Cs3TaS2Se2 [Fmm2]; MS0; formation energy: -1.33 eV/atom
Ti4SiBi2, film, in (101) orientation,, ~9 Å thick, indexed on the ordered crystal's axes, outermost Ti replaced by Hf; GAM; density of states within about 0.2 eV of the Fermi level: 1.200 states/eV per atom